Calculated properties

Within r2SCAN, wolfram (W) [No. 223] (A15 structure, in shear on (011) along [100], other stresses relaxed) is found to have a distance between the W-W neighbours that the load stretches most (at 0% shear strain) of 2.823 Å, a distance between the W-W neighbours that the load stretches most (at 1.4% shear strain) of 2.836 Å, a distance between the W-W neighbours that the load stretches most (at 3.5% shear strain) of 2.855 Å, a distance between the W-W neighbours that the load stretches most (at 7% shear strain) of 2.887 Å, a distance between the W-W neighbours that the load stretches most (at 10.5% shear strain) of 2.920 Å and a distance between the W-W neighbours that the load stretches most (at 14% shear strain) of 2.952 Å.